Computed values

the cadmium beryllium telluride CdBe₂Te₃ (Cc) was studied in HSE06, where its calculated least direct gap equals 2.98 eV and its density equals 5.46 g/cm³.